DFT results

Within r2SCAN+rVV10, the reaction C2H5O* → C2H4O + H* at a full inhibitor layer of ethanol (bound by EtOH → C2H5O* + ½ H2; 6.7 per nm²) on clean TiN(100) surface (simulation cell cross-section 1.78 nm²) (remark: this method missed its lab check on layers' densities and losses; a structure isn't fully relaxed; an approximate top, which may be no true saddle; the reference surface relaxed to a lower form; the saddle may be that of another motion) is found to have an activation barrier of 2.98 eV.

The reaction O-H* + Ni(dmap)2 → O-Ni(dmap)* + Hdmap (Ni(dmap)2 = bis(1-dimethylamino-2-propoxo)nickel) on amorphous SiO2 with 4.1×10¹⁴ OH/cm² (simulation cell cross-section 1.45 nm²) was studied in rev-vdW-DF2//r2SCAN+rVV10 (remark: r2SCAN+rVV10 missed its lab check on barriers; a spin crossing wasn't calculated; a structure isn't fully relaxed; an unconfirmed saddle; its electronic state is in doubt; one patch of a glass that a learned potential made; the path was followed in a higher electronic state; the slab has a lower form), where its activation barrier from the adsorbed state equals 0.53 eV and its ETS relative to the separated reactants equals -1.31 eV.

The reaction HfCl4 → HfCl3* + Cl* on (001)-oriented monoclinic HfO2 with an aminated surface of 3.8 NH2 bridges and 3.8 OH bridges per nm² (simulation cell cross-section 1.06 nm²) was studied in HSE06-D3(BJ)//r2SCAN+rVV10 (remark: r2SCAN+rVV10 missed its lab check on barriers; a lower path may exist; the slab has a lower form), where its activation barrier from the adsorbed state equals 1.77 eV and its ETS relative to the separated reactants equals -0.88 eV.

The reaction MoCl5 → MoCl4* + Cl* (opening one of the surface's Si-Si bonds) on Si(100)-(2×1):Cl with one Cl per dimer atom (simulation cell cross-section 1.18 nm²) was studied in rev-vdW-DF2//r2SCAN+rVV10 (remark: r2SCAN+rVV10 missed its lab check on barriers; a spin crossing wasn't calculated), where its activation barrier from the adsorbed state equals 1.78 eV and its ETS relative to the separated reactants equals 1.43 eV.